β-Si3N4, Si_i defect, charge +3, spin 1/2, about Cs symmetry, nucleus: N with 3 Si at 1.74 Å, 3.36 Å from the atom with the most spin by hybrid DFT (HSE06) -> ¹⁴N Fermi contact hyperfine constant 2.89 MHz, axial part b of the ¹⁴N hyperfine interaction (A∥ = a_iso + 2b) 1.79 MHz, CQ(¹⁴N) -2.14 MHz, η 0.12, spin density integrated over the atom's Voronoi cell 0.038 electrons, s contribution to the site's PAW-sphere spin magnetisation 0.001 electrons